DFT results

- CdHg3Se3Te in No. 160, V_Cd^0 center, 32-atom cell, from the pure elements: DFT (r2SCAN) (remark: doubtful) defect formation energy 2.68 eV
- Ag8In2Sn in No. 2, V_In^0 center, 33-atom cell, from the pure elements: DFT (PBEsol) defect formation energy 0.91 eV
- VMo8 in No. 139, Vac_Mo^0 center (next to 8 Mo), 27-atom cell, Mo-rich: DFT (PBEsol) defect formation energy 3.20 eV
- Ge5S2Se2Te in No. 8, V_Ge^0 center (site 5 of 5), 30-atom cell, from the pure elements: DFT (r2SCAN) (remark: doubtful: it includes the strain energy of another functional's geometry) defect formation energy -0.08 eV
- Au4In5Sn3 in Fmm2, neutral In vacancy (site 1 of 3), 24-atom cell, from the pure elements: SOGGA defect formation energy 0.96 eV
- ZrTiSe4 in No. 12, Ti_Zr^0 center, 36-atom cell, from the pure elements: HSE06+D3(BJ) (remark: doubtful: it includes the strain energy of another functional's geometry) defect formation energy 0.94 eV
- Ti2WAl in No. 225, V_W^0 center, 32-atom cell, from the pure elements: hybrid DFT (HSE06) (remark: doubtful: it includes the strain energy of another functional's geometry) defect formation energy 1.08 eV
- MgSn2O5 in No. 36, V_Sn^0 center (site 2 of 2), 32-atom cell, from the pure elements: hybrid DFT (HSE06) defect formation energy 7.97 eV
- Sr3Zn8Ga3 in No. 2, V_Sr^0 center (next to 4 Ga and 12 Zn), 28-atom cell, from the pure elements: r2SCAN+D4 defect formation energy 2.20 eV
- Mo2GaB in No. 194, V_Mo^0 center, 32-atom cell, from the pure elements: mBEEF (remark: doubtful: it includes the strain energy of another functional's geometry) defect formation energy 2.63 eV
- Ti5Sn2 in No. 12, V_Ti^0 center (site 3 of 3), 28-atom cell, Sn-rich: PET-OMAD-S (machine-learned potential) defect formation energy 1.43 eV
- Hf3Zr7Ga3Sb3 in No. 189, Zr_Hf^0 center, 32-atom cell, from the pure elements: DFT (PBEsol) defect formation energy -0.30 eV
- LiAgAl2S4 in No. 82, V_Al^0 center (site 2 of 2), 32-atom cell, from the pure elements: hybrid DFT (HSE06) (remark: doubtful: it includes the strain energy of another functional's geometry) defect formation energy 8.03 eV
- In5AlP2As4 in No. 156, V_As^0 center (site 4 of 4), 48-atom cell, from the pure elements: hybrid DFT (HSE06) (remark: doubtful: it includes the strain energy of another functional's geometry) defect formation energy 2.95 eV
- In4GaPSb4 in No. 8, In_Sb^0 center (site 1 of 4), 30-atom cell, from the pure elements: WC (remark: doubtful: it includes the strain energy of another functional's geometry) defect formation energy 1.42 eV
- TaW3S4Se4 in No. 44, Se_S^0 center (next to 1 Ta and 2 W), 24-atom cell, from the pure elements: r2SCAN+D3(BJ) defect formation energy 0.57 eV
- Sc6ZnAl5 in No. 65, N_i^0 center, 36-atom cell, from the pure elements: hybrid DFT (HSE06) (remark: doubtful: it includes the strain energy of another functional's geometry) defect formation energy -2.80 eV
- In8P4As3Sb in No. 8, V_In^0 center (site 3 of 8), 32-atom cell, from the pure elements: DFT (r2SCAN) (remark: doubtful) defect formation energy 4.26 eV
- TiMoNi4Si9 in No. 8, Ni_i^0 center, 45-atom cell, from the pure elements: SevenNet-0 (machine-learned potential) defect formation energy -0.58 eV
- GdPt2Ge2 in No. 129, Pt_Ge^0 center (5-fold site), 30-atom cell, from the pure elements: DFT (r2SCAN) (remark: doubtful: it includes the strain energy of another functional's geometry) defect formation energy 1.24 eV
- CoNi7Ge4 in No. 6, V_Ni^0 center (site 5 of 7), 24-atom cell, from the pure elements: hybrid DFT (HSE06) (remark: doubtful: it includes the strain energy of another functional's geometry) defect formation energy 0.79 eV
- Ti2TaC2N in P-3m1, neutral C vacancy, 24-atom cell, from the pure elements: DFT (PBEsol) defect formation energy 0.92 eV
- LaPt2Al3 in No. 191, V_Pt^0 center, 36-atom cell, from the pure elements: DFT (PBEsol) defect formation energy 2.30 eV
- Mg2LaZn4 in No. 139, V_Mg^0 center, 28-atom cell, from the pure elements: hybrid DFT (HSE06) (remark: doubtful: it includes the strain energy of another functional's geometry) defect formation energy 0.62 eV